Computed values

Crystal  Space group  Functional  Theoretical VBM–CBM gap [eV]
NaHg3F8  Pm-3m  HSE06  0.0